DFT results

We ran r²SCAN on Cu substituting for Mg (site 2 of 3) in Mg2ZnO3 in P-6m2 (25% Cu) and found that its net spin moment of the cell is 1 μB and its largest spin moment on one atom is 0.645 μB.
When the V<sub>Ga</sub> (q = 0) defect (site 2 of 5) in triclinic InGa<sub>5</sub>N<sub>6</sub> in P1, No. 1 (24-atom cell) is calculated with B3LYP, the net spin moment of the cell is 3 μB and the largest spin moment on one atom is 0.544 μB.
When the Al<sub>Zn</sub> defect in tetragonal Sr<sub>2</sub>ZnN<sub>2</sub> in I4/mmm, No. 139 (1 in 5) is calculated with GGA-PBEsol, the net spin moment of the cell is 0.926 μB and the largest spin moment on one atom is 0.059 μB.
We ran PBE+D3 on a neutral In vacancy (site 2 of 3) in In3GaO6 in R3 (40-atom cell) and found that its net spin moment of the cell is 3 μB and its largest spin moment on one atom is 0.518 μB.
When the Ge<sub>P</sub> defect (site 2 of 3) in rhombohedral ordered AlP<sub>0.75</sub>As<sub>0.25</sub> in R3m, No. 160 (1 in 12) is calculated with mBJ (remark: doubtful: the moment doesn't fit the electron count, so bands are partly filled on this k-mesh), the net spin moment of the cell is 0.778 μB and the largest spin moment on one atom is 0.228 μB.
When the V<sub>Sc</sub> (q = 0) defect in trigonal Sc<sub>2</sub>Ge<sub>2</sub>Te<sub>5</sub> in P-3m1, No. 164 (36-atom cell) is calculated with rev-vdW-DF2 (remark: doubtful: the moment doesn't fit the electron count, so bands are partly filled on this k-mesh), the net spin moment of the cell is 0.778 μB and the largest spin moment on one atom is 0.087 μB.
We ran GGA-PBE on the Zn<sub>Al</sub> defect in rhombohedral yttrium orthoaluminate in R32, No. 155 (1 in 8) and found that its net spin moment of the cell is 1 μB and its largest spin moment on one atom is 0.126 μB.
We ran HSE on the Ga<sub>Mg</sub> defect (site 2 of 2) in triclinic magnesium pyroborate in P-1, No. 2 (12.5% Ga) (remark: doubtful) and found that its net spin moment of the cell is 0.000 μB and its largest spin moment on one atom is 0.000 μB.
When the V<sub>Ba</sub> (q = 0) defect in rhombohedral BaSrPI in R3m, No. 160 (28-atom cell) is calculated with GGA-PBE, the net spin moment of the cell is 2 μB and the largest spin moment on one atom is 0.550 μB.
We ran r²SCAN on the H<sub>i</sub> (q = 0) defect in wurtzite aluminum nitride in P6<sub>3</sub>mc, No. 186 (48-atom cell) and found that its net spin moment of the cell is 1 μB and its largest spin moment on one atom is 0.464 μB.
When a neutral Se vacancy (site 3 of 3) in WMo3Se3Te5 in P3m1 (36-atom cell) is calculated with rev-vdW-DF2 (remark: doubtful), the net spin moment of the cell is 0.118 μB and the largest spin moment on one atom is 0.032 μB.
We ran r²SCAN on the V<sub>Sn</sub> (q = 0) defect (site 1 of 2) in orthorhombic ordered Sn<sub>0.75</sub>Ge<sub>0.25</sub>O<sub>2</sub> in Cmmm, No. 65 (24-atom cell) and found that its net spin moment of the cell is 4 μB and its largest spin moment on one atom is 0.610 μB.
We ran GGA-PBEsol on the N<sub>O</sub> defect in rutile-type silica (25% N) and found that its net spin moment of the cell is 0.974 μB and its largest spin moment on one atom is 0.689 μB.
We ran r²SCAN on Ga substituting for C in CsCNS in Pnma (1 in 8) and found that its net spin moment of the cell is 1 μB and its largest spin moment on one atom is 0.579 μB.
We ran rSCAN on the V<sub>In</sub> (q = 0) defect in cubic CdZnIn<sub>4</sub>O<sub>8</sub> in F-43m, No. 216 (28-atom cell) and found that its net spin moment of the cell is 3 μB and its largest spin moment on one atom is 0.451 μB.
We ran BLYP on Hg substituting for Ag in CaAgPO4 in Cmcm (1 in 4) (remark: doubtful) and found that its net spin moment of the cell is 0.132 μB and its largest spin moment on one atom is 0.061 μB.